First-principles data

PET-OMat-S (machine-learned potential) predicts that YSe (yttrium selenide) in Fm-3m (at the lattice parameters of YS) has an arithmetic mean of the Voigt and Reuss shear moduli of 29.12 GPa, a modulus of elasticity (Hill average) of 81.37 GPa, a single-crystal elastic constant C11 of 322.3 GPa, a single-crystal elastic constant C12 of 36.94 GPa, a single-crystal elastic constant C44 of 0.52 GPa and a polycrystalline Poisson's ratio ν (Hill average) of 0.397. SevenNet-0+D3(BJ) (machine-learned potential) predicts that Al4 Bi1 Sb3 in P-4m2 has an arithmetic mean of the Voigt and Reuss shear moduli of 16.40 GPa, a modulus of elasticity (Hill average) of 44.59 GPa, a single-crystal elastic constant C11 of 76.11 GPa, a single-crystal elastic constant C12 of 37.29 GPa, a single-crystal elastic constant C13 of 44.55 GPa and a single-crystal elastic constant C33 of 70.28 GPa. PET-OMat-S (machine-learned potential) predicts that ordered Sn$_{0.5}$Si$_2$Ge$_{1.5}$C in Cm has an arithmetic mean of the Voigt and Reuss shear moduli of 56.20 GPa and a modulus of elasticity (Hill average) of 140.8 GPa. PET-OMat-S (machine-learned potential) gives Cd2PCl in P3m1 an arithmetic mean of the Voigt and Reuss shear moduli of 10.04 GPa, a modulus of elasticity (Hill average) of 26.53 GPa, a single-crystal elastic constant C11 of 63.57 GPa, a single-crystal elastic constant C12 of 36.22 GPa, a single-crystal elastic constant C13 of 9.19 GPa and a single-crystal elastic constant C33 of 24.49 GPa. PET-OMAD-S (machine-learned potential) gives Ti4Ge3C in Pm an arithmetic mean of the Voigt and Reuss shear moduli of 37.98 GPa, a modulus of elasticity (Hill average) of 101.9 GPa, a polycrystalline Poisson's ratio ν (Hill average) of 0.342, a longitudinal wave speed c$_L$ in a polycrystal of 5.460 km s⁻¹, a polycrystalline shear wave velocity of 2.677 km s⁻¹ and a θ$_D$ from the mean sound velocity of 351.6 K. SevenNet-l3i5 (machine-learned potential) gives O4 Si1 Ti1 in Pmma an arithmetic mean of the Voigt and Reuss shear moduli of 26.96 GPa, a modulus of elasticity (Hill average) of 74.68 GPa, a polycrystalline Poisson's ratio ν (Hill average) of 0.385, a longitudinal wave speed c$_L$ in a polycrystal of 8.816 km s⁻¹, a polycrystalline shear wave velocity of 3.810 km s⁻¹ and a θ$_D$ from the mean sound velocity of 465.5 K. GFN1-xTB (tight binding) predicts that In6N5P in P3m1 has an arithmetic mean of the Voigt and Reuss shear moduli of 23.89 GPa, a modulus of elasticity (Hill average) of 64.40 GPa, a single-crystal elastic constant C11 of 103.6 GPa, a single-crystal elastic constant C12 of 51.95 GPa, a single-crystal elastic constant C13 of 50.60 GPa and a single-crystal elastic constant C33 of 124.2 GPa. DFT (PBEsol) predicts that Ge1 N2 S1 Sr6 in P4/mmm has an arithmetic mean of the Voigt and Reuss shear moduli of 32.75 GPa, a modulus of elasticity (Hill average) of 80.08 GPa, a single-crystal elastic constant C11 of 102.0 GPa, a single-crystal elastic constant C12 of 21.02 GPa, a single-crystal elastic constant C13 of 20.07 GPa and a single-crystal elastic constant C33 of 106.7 GPa.